{"compound": "α-aluminum oxide", "system": "interstitial O, q = -1, S = 1/2, approximately C2 symmetry", "method": "PBEsol on HSE06 geometries", "remark": "this charge is never the stable one", "net spin on all the Al atoms [electrons]": 0.00, "net spin on all the O atoms [electrons]": 1.00}